monoclinic HfO2 in P2_1/c, Mo at the Hf position, spin-polarized, total moment 2 μB at charge state -2 and 1 μB at charge state -3; DD-r2SCAN (remark: one charge is never the lowest (negative U); such values missed their lab check); relaxation energy (charge -2, from the geometry of charge -3) 1.45 eV; Huang Rhys factor (charge -2, from the geometry of charge -3) 52; effective phonon energy (charge -2, along the -2/-3 configuration coordinate) 24 meV; effective phonon energy (charge -3, along the -2/-3 configuration coordinate) 26 meV
monoclinic ZrO2, S at the O position, O site with 3 Zr ligands, mean bond length 2.09 Å, net spin moment 0 μB when the charge is +6 and 1 μB when it is +5, metastable geometry at charge +6; DD-r2SCAN (remark: it has rearranged away from the named sites; one charge is never the lowest (negative U); an unsure charge correction; such values missed their lab check); relaxation energy (charge +6, from the geometry of charge +5) 3.16 eV; relaxation energy (charge +5, from the geometry of charge +6) 2.39 eV
β-Si3N4 in P63/m, N on Si's site, net spin 0 μB at charge -3 and 1 μB at charge -4, in a metastable form at charge -3; r²SCAN (remark: a lower electronic state was found; one charge is never the lowest (negative U); the same atoms are lower as another defect; an unsure charge correction; from an extrapolated curve; such values missed their lab check); relaxation energy (charge -4, from the geometry of charge -3) 3.43 eV
alpha-quartz SiO2 in P3221, interstitial Fe, net spin 3 μB at charge +1 and 4 μB at charge 0, in a metastable form at charge 0; DD-r2SCAN (remark: from an extrapolated curve; such values missed their lab check); relaxation energy (charge 0, from the geometry of charge +1) 1.44 eV; Huang Rhys factor (charge 0, from the geometry of charge +1) 40
indium gallium zinc oxide InGaZnO4 in P2/m, pair made of Si at the Ga position and an O vacancy, ordered-cation cell, O site, neighbours 2 Ga + 2 Zn, d_avg = 1.99 Å, M = 1 μB (q = +2), M = 0 μB (q = +1), metastable at q = +2; DD-r2SCAN (remark: one charge is never the lowest (negative U); the pair isn't bound at some charges; such values missed their lab check); relaxation energy (charge +2, from the geometry of charge +1) 1.38 eV; Huang Rhys factor (charge +2, from the geometry of charge +1) 66; effective phonon energy (charge +2, along the +2/+1 configuration coordinate) 18 meV; relaxation energy (charge +1, from the geometry of charge +2) 1.25 eV; Huang Rhys factor (charge +1, from the geometry of charge +2) 51; effective phonon energy (charge +1, along the +2/+1 configuration coordinate) 21 meV
3C-SiC in F-43m, Si vacancy, total magnetic moment 2 μB for q = 0 and 3 μB for q = -1, metastable configuration at q = 0; HSE06 (remark: may be a broken-symmetry spin state; such values missed their lab check); relaxation energy (charge 0, from the geometry of charge -1) 0.23 eV; Huang Rhys factor (charge 0, from the geometry of charge -1) 3.5; effective phonon energy (charge 0, along the 0/-1 configuration coordinate) 53 meV; relaxation energy (charge -1, from the geometry of charge 0) 0.23 eV; Huang Rhys factor (charge -1, from the geometry of charge 0) 3.5; effective phonon energy (charge -1, along the 0/-1 configuration coordinate) 53 meV
Si, substitutional Se impurity, spin-polarized, total moment 0 μB at charge state +2 and 1 μB at charge state +1; HSE06 (remark: such values missed their lab check); relaxation energy (charge +2, from the geometry of charge +1) 0.03 eV; Huang Rhys factor (charge +2, from the geometry of charge +1) 0.76; effective phonon energy (charge +2, along the +2/+1 configuration coordinate) 37 meV; relaxation energy (charge +1, from the geometry of charge +2) 0.03 eV; Huang Rhys factor (charge +1, from the geometry of charge +2) 0.76; effective phonon energy (charge +1, along the +2/+1 configuration coordinate) 37 meV
gallium nitride GaN, W at an interstitial site, total magnetic moment 1 μB for q = +3 and 2 μB for q = +2, metastable configuration at q = +2; HISS (remark: such values missed their lab check); relaxation energy (charge +3, from the geometry of charge +2) 0.85 eV; Huang Rhys factor (charge +3, from the geometry of charge +2) 41; effective phonon energy (charge +3, along the +3/+2 configuration coordinate) 18 meV; relaxation energy (charge +2, from the geometry of charge +3) 0.71 eV; Huang Rhys factor (charge +2, from the geometry of charge +3) 36; effective phonon energy (charge +2, along the +3/+2 configuration coordinate) 16 meV
C in Fd-3m, Hf on C's site, net spin 0 μB at charge 0 and 1 μB at charge -1; DD-r2SCAN (remark: such values missed their lab check); relaxation energy (charge 0, from the geometry of charge -1) 0.04 eV; Huang Rhys factor (charge 0, from the geometry of charge -1) 1.9; effective phonon energy (charge 0, along the 0/-1 configuration coordinate) 19 meV; relaxation energy (charge -1, from the geometry of charge 0) 0.65 eV; Huang Rhys factor (charge -1, from the geometry of charge 0) 35; effective phonon energy (charge -1, along the 0/-1 configuration coordinate) 18 meV
Ge, pair made of a substitutional C impurity and H at an interstitial site, total magnetic moment 1 μB for q = 0 and 0 μB for q = -1, metastable configuration at q = 0; HSE06 (remark: it has rearranged away from the named sites; from an extrapolated curve; such values missed their lab check); relaxation energy (charge 0, from the geometry of charge -1) 0.25 eV; Huang Rhys factor (charge 0, from the geometry of charge -1) 20
zinc-blende SiGe in F-43m, Ga on Si's site next to a vacancy of Si, an ordered alloy, net spin 1 μB at charge -2 and 0 μB at charge -3; DD-r2SCAN (remark: the same atoms are lower as another defect; the pair isn't bound at some charges; such values missed their lab check); relaxation energy (charge -2, from the geometry of charge -3) 0.13 eV; Huang Rhys factor (charge -2, from the geometry of charge -3) 9.2; effective phonon energy (charge -2, along the -2/-3 configuration coordinate) 14 meV; relaxation energy (charge -3, from the geometry of charge -2) 0.14 eV; Huang Rhys factor (charge -3, from the geometry of charge -2) 9.4; effective phonon energy (charge -3, along the -2/-3 configuration coordinate) 15 meV
alpha-Al2O3, Se at the O position, total magnetic moment 1 μB for q = +3 and 0 μB for q = +2, metastable configuration at q = +3; r²SCAN (remark: one charge is never the lowest (negative U); such values missed their lab check); relaxation energy (charge +3, from the geometry of charge +2) 1.06 eV; Huang Rhys factor (charge +3, from the geometry of charge +2) 22; effective phonon energy (charge +3, along the +3/+2 configuration coordinate) 36 meV; relaxation energy (charge +2, from the geometry of charge +3) 1.36 eV; Huang Rhys factor (charge +2, from the geometry of charge +3) 28; effective phonon energy (charge +2, along the +3/+2 configuration coordinate) 40 meV